{"formula": "NaSn2As2(11-20) surface", "sg": "R-3m, rhombohedral", "case": "4.1 Å thick", "xc": "GGA-PBEsol", "density of states within about 0.2 eV of the Fermi energy [states/eV per atom]": 0.467}
{"formula": "Zr2Si(101) surface", "sg": "I4/mcm, tetragonal", "case": "8.2 Å thick", "xc": "LDA", "WF [eV]": 3.15}
{"formula": "ordered Ge0.3Si0.7", "sg": "Cm, monoclinic", "case": "Ge(i)[0] defect, 30-atom host supercell, Si-rich regime", "xc": "LDA", "formation energy [eV]": 3.47}
{"formula": "Li4SiGeO6", "sg": "Cm", "xc": "MACE-MPA-0 (machine-learned potential)", "Hill shear modulus [GPa]": 46.55, "isotropic Young's modulus in the Voigt–Reuss–Hill (VRH) scheme [GPa]": 115.7, "largest normal-mode wavenumber at the simulation cell's Brillouin-zone center [cm^-1]": 961.6, "mixing enthalpy with respect to Cmc21 Li2GeO3 and Cmc21 Li2SiO3 [meV atom⁻¹]": 1.032}
{"formula": "ordered Mg0.5Zn0.5S0.5Se0.5(11-20) surface", "sg": "R3m, rhombohedral", "case": "6.0 Å thick", "xc": "PBE+D3(BJ)", "E_vac − E_VBM [eV]": 5.89}
{"formula": "Cu3Au-type Pt3Zn", "case": "Zn(Pt)[0] defect, simulation box of 32 atoms", "xc": "GGA-PBE", "density of states within about 0.4 eV of the Fermi energy [states/eV per atom]": 0.710}
{"formula": "InGaAlP3(010) surface", "sg": "Imm2, orthorhombic", "case": "8.0 Å thick", "xc": "GGA-PBE", "mean distance to the closest neighbouring atom [Å]": 2.395, "slab thickness d between the centres of the outermost atoms [Å]": 6.550, "shortest interatomic contact [Å]": 2.341}
{"formula": "AlGaN2", "sg": "Cm", "xc": "GGA-PBE", "length of lattice vector a [Å]": 5.494, "b-axis length [Å]": 9.512, "c lattice constant [Å]": 5.141, "crystallographic density Dx [g/cm3]": 4.625, "mean distance to the closest neighbouring atom [Å]": 1.917, "β (conventional cell) [deg]": 90.00}
{"formula": "In2O3", "sg": "C2/m", "case": "(001) surface, 6.6 Å film", "xc": "GGA-PBEsol", "CBM depth below vacuum [eV]": 5.81, "lab value": "In2O3 (Ia-3): electron affinity 4.5 eV"}
{"formula": "Hf2As2BrI", "sg": "Pmm2", "xc": "LDA", "density of states within about 0.2 eV of the Fermi energy [states/eV per atom]": 0.112}
{"formula": "PdAl2", "sg": "Fm-3m", "xc": "PET-OMAD-S (machine-learned potential)", "formation enthalpy [eV per atom]": -0.60}
{"formula": "Zn5S4Te", "sg": "I-4m2", "case": "(100) surface, 5.9 Å film", "xc": "r²SCAN+D3(BJ)", "remark": "doubtful: it includes the strain energy of another functional's geometry", "surface energy per unit area [J/m2]": 0.64}
{"formula": "AlNi", "case": "(110) film, approx. thickness 10 Å, W instead of the outermost Al", "xc": "GGA-PBE", "spin polarization near the Fermi level [%]": 13.92}
{"formula": "L10 NiCu", "xc": "GGA-PBEsol", "remark": "doubtful", "density of states within about 0.4 eV of the Fermi energy [states/eV per atom]": 1.122}
{"formula": "HfZr3O8", "sg": "Pmm2", "case": "neutral Zr vacancy (site 2 of 2), 24-atom cell, from the pure elements", "xc": "GGA-PBE", "formation energy [eV]": 16.17}
{"formula": "CoNiSi2(010) surface", "sg": "Pmn21, orthorhombic", "case": "15.4 Å thick", "xc": "LDA", "mean distance to the closest neighbouring atom [Å]": 2.238, "slab thickness d between the centres of the outermost atoms [Å]": 14.48, "shortest interatomic contact [Å]": 2.227}
{"formula": "AlB2-type VB2(11-20) surface", "case": "6.0 Å thick", "xc": "r²SCAN", "density of states within about 0.2 eV of the Fermi energy [states/eV per atom]": 0.335}
{"formula": "GeSi2N4", "sg": "P21/m", "case": "(010) surface, 7.4 Å film", "xc": "HSE06@PBE", "theoretical VBM–CBM gap [eV]": 2.34}
{"formula": "Hf2ZrTa3N6", "sg": "P3m1, trigonal", "case": "Nb(Ta) defect (site 3 of 3), x_Nb = 8.33%", "xc": "GGA-PBEsol", "density of states within about 0.4 eV of the Fermi energy [states/eV per atom]": 0.298}
{"formula": "EuGe2-type CaSi2", "sg": "P-3m1", "case": "(11-20) surface, 7.7 Å film", "xc": "LDA", "WF [eV]": 4.07}
{"formula": "pyrite-type NiS2", "sg": "Pa-3", "case": "neutral Ni vacancy, 24-atom cell, Ni-rich", "xc": "LDA", "formation energy [eV]": 1.18}
{"formula": "Ni3Fe", "sg": "I4/mmm, tetragonal", "xc": "LDA", "density of states within about 0.2 eV of the Fermi energy [states/eV per atom]": 1.038, "avg. Fermi velocity vF [10⁵ m/s]": 2.342, "spin polarization near the Fermi level [%]": -63.73, "maximum local spin moment [μB]": 2.637, "lab value": "Ni3Fe (phase not stated): ordered moment 2.91 μB (for Fe)"}
{"formula": "Ca4Zr4S7O5", "sg": "P1", "xc": "GGA-PBE", "crystallographic density Dx [g/cm3]": 3.467, "mean distance to the closest neighbouring atom [Å]": 2.227, "length of lattice vector a [Å]": 6.198, "b-axis length [Å]": 6.928, "c lattice constant [Å]": 9.260, "average bond length from O to its 3 closest atoms [Å]": 2.215}
{"formula": "KCl", "case": "(110) film, about 9 Å thick, with Na for the outermost K", "xc": "GGA-PBE", "theoretical lowest direct bandgap [eV]": 4.040}